Compound	Space group	System	Functional	Remark	Result
MoSeTe	Pnnm, No. 58	two-dimensional (2D) nanosheet, 2-layer	HSE06+D3	-	average nearest-neighbour interatomic distance 2.570 Å; thickness between the outermost atoms 10.65 Å; average spacing between adjacent layers 6.921 Å
MgBeZnTe3	P3m1	neutral Be-on-Zn antisite, 24-atom cell, from the pure elements	PBEsol+D4+SOC	-	defect formation energy 0.11 eV
SnInAu2	-	(100) thin film, approximately 8 Å in thickness, {11-20}-oriented with respect to the parent hexagonal axes	PBEsol	doubtful	density of states N(E) averaged over approximately EF ± 0.2 eV 0.458 states/eV per atom
CrHfAs	P-62m, No. 189	-	r²SCAN+rVV10	-	density of states N(E) averaged over approximately EF ± 0.4 eV 0.741 states/eV per atom
MoSSe	-	P incorporated on the S sublattice (PS) in a sheet, 1 out of 12	r²SCAN+D3(BJ)-ATM	doubtful	ionization potential 6.07 eV
Zn3Al	P4/mmm	(110) surface, 11.8 Å film	PBEsol	-	surface formation energy 1.11 J/m²
Mo14NbTi	Cmmm, No. 65	neutral Mo vacancy (VMo) (site 6 of 6), pure-element reservoirs, 32-atom supercell	PET-OMAD-S (machine-learned potential)	-	defect formation energy 3.00 eV
LiCs2Sb	Cmcm, No. 63	(010) slab, thickness t = 21.8 Å	SG4	doubtful: it includes the strain energy of another functional's geometry	surface formation energy 0.38 J/m²
IrCa4	I41/amd, No. 141	-	PBEsol	-	density of states N(E) averaged over approximately EF ± 0.4 eV 0.594 states/eV per atom
ordered Zr0.5Ti0.5Se2	C2/m, No. 12	two-dimensional (2D) nanosheet, 2-layer	r²SCAN+D3(BJ)	-	ionization potential 5.61 eV
Al2In3NP4	Cm, No. 8	(010) slab, thickness t = 3.9 Å	PBEsol	-	surface formation energy 0.65 J/m²
ordered Hg0.5Zn0.5S	Pmc21, No. 26	Bi incorporated on the Zn sublattice (BiZn), 1 out of 8	r2SCAN	-	a-axis length 4.057 Å; b-axis lattice constant 7.019 Å; unit cell dimension c 6.612 Å; avg. dopant–NN distance (4 neighbors) 2.708 Å; volume change per atom 4.365 %
ordered Sr0.7Ca0.3	C2/m, No. 12	-	PBEsol	-	ΔHf 0.01 eV per atom
BaY3Ru	Pmma	(001) surface, 6.6 Å film	HISS	-	density of states N(E) averaged over approximately EF ± 0.2 eV 1.141 states/eV per atom
GaIn3P3Sb	Amm2, No. 38	neutral P vacancy (VP) (next to 1 Ga and 3 In), pure-element reservoirs, 32-atom supercell	HSE06	doubtful: it includes the strain energy of another functional's geometry	defect formation energy 2.88 eV
ordered Ta0.5Nb0.5C	P4/nmm, No. 129	(100) slab, thickness t = 7.9 Å	r²SCAN+SOC	doubtful: it includes the strain energy of another functional's geometry	surface formation energy 3.36 J/m²
Ga5In2As5Sb2	Cm, No. 8	neutral Ga interstitial (Ga_i), 42-atom host supercell	r2SCAN	doubtful: the result may have an error that comes from the set-up or the analysis	maximum displacement of a host atom from its unrelaxed position 2.542 Å
TaGdNaKO5	P4/nmm, No. 129	-	r²SCAN0	-	calculated maximum bandgap in the neighbourhood of the Fermi energy 5.884 eV; calculated occupied-unoccupied gap 5.884 eV; max. atomic spin moment ms 6.976 μ_B
Nb3Si2	P4/mbm, No. 127	-	LDA	doubtful: it includes the strain energy of another functional's geometry	ΔHf -0.68 eV per atom
ordered InP0.5Sb0.5	-	(110) thin film, approximately 9 Å thick, with As on the outermost P sites	PBEsol+D3	-	ionization potential 4.70 eV
Co4ZrMg	F-43m, No. 216	Al incorporated on the Mg sublattice (AlMg), 1 out of 4	PBEsol+DMFT	-	long-time d-shell moment in the paramagnet (maximum over sites) 0.412 μ_B; largest instantaneous d-shell magnetic moment 1.489 μ_B
Sc2RuZn4	P4/nmm	(100) surface, 6.7 Å film	r²SCAN+SOC	-	E_vac − EF 4.06 eV
Au2Pd2V	I4/mmm, No. 139	(110) slab, thickness t = 5.9 Å	MS-B86bl	doubtful: it includes the strain energy of another functional's geometry	surface formation energy 1.58 J/m²
Al2Au4Sr3	C2/m, No. 12	(010) slab, thickness t = 4.6 Å	HSE06	-	calculated band gap 0.00 eV
Al5CoMn4	P4/mmm, No. 123	-	PBEsol+DMFT	-	long-time d-shell moment in the paramagnet (maximum over sites) 2.548 μ_B; largest instantaneous d-shell magnetic moment 2.959 μ_B
Cu2AgPS4	I-42m, No. 121	Mn incorporated on the Cu sublattice (MnCu), 1 out of 8	PBEsol	-	energy of substitution 0.59 eV
Fe11Si5	Pm-3m, No. 221	Pb incorporated on the Fe sublattice (PbFe) (next to 8 Fe), 1 out of 22	AM05	-	density of states N(E) averaged over approximately EF ± 0.4 eV 0.783 states/eV per atom; spin polarization near the Fermi level 23.89 %; net μ_spin per cell 20.68 μ_B; max. atomic spin moment ms 2.614 μ_B
NiCrN2	I-42d, No. 122	(110) slab, thickness t = 9.1 Å	LDA	doubtful: it includes the strain energy of another functional's geometry	surface formation energy 1.88 J/m²
Ga8PAs6Sb	Pm, No. 6	-	HSE06	-	calculated maximum bandgap in the neighbourhood of the Fermi energy 0.945 eV; calculated occupied-unoccupied gap 0.945 eV
HfSi	-	(001) thin film, slab thickness of about 8 Å	LDA	-	calculated band gap 0.00 eV
Ta4C2N	R-3m	-	PBEsol	-	calculated band gap 0.00 eV
L12 Pt3Ag	Pm-3m	Y substituting for Ag, 25% Y	r2SCAN	-	density of states N(E) averaged over approximately EF ± 0.4 eV 0.803 states/eV per atom